{"formula": "amorphous phase of InGaZnO4 (3 K/ps quench)", "case": "Ga atom (bonded to 5 O at 1.87 to 2.09 Å), non-defective cell, melt-quench realization 3", "xc": "r2SCAN with semicore states", "remark": "such values missed their lab check; a learned potential made the glass", "quadrupole coupling C_Q of ⁷¹Ga [MHz]": -8.0}
{"formula": "a-InGaO (In:Ga = 1:2)", "case": "Ga atom (bonded to 4 O at 1.82 to 1.90 Å) (the lower in coupling of 2 such), non-defective cell, melt-quench realization 2", "xc": "LAK on r2SCAN geometries", "remark": "such values missed their lab check; a learned potential made the glass", "quadrupole coupling C_Q of ⁷¹Ga [MHz]": -16.4}
{"formula": "amorphous Ga2O3", "case": "Ga atom (bonded to 5 O; 2.84 Å from the defect) at interstitial H (charge -1; as H on metal; nearest metals Ga at 1.6 Å, Ga at 2.0 Å, Ga at 2.7 Å, Ga at 2.8 Å and Ga at 3.2 Å)", "xc": "r2SCAN meta-GGA", "remark": "such values missed their lab check; a learned potential made the glass; usually not the lowest form at this charge", "quadrupole coupling C_Q of ⁷¹Ga [MHz]": 17.2, "field-gradient asymmetry η": 0.44}